At the r2SCAN meta-GGA level, HfO2–TiO2–La2O3 glass (52 mol% HfO2, 32.4 mol% TiO2, 15.6 mol% La2O3) (remark: a learned potential made the glass) shows a static dielectric constant of 23.2.
At the r2SCAN meta-GGA level, ZnO–Al2O3–Ga2O3 glass (57.1 mol% ZnO, 22.1 mol% Al2O3, 20.7 mol% Ga2O3) (remark: a learned potential made the glass) shows a static dielectric constant of 10.4.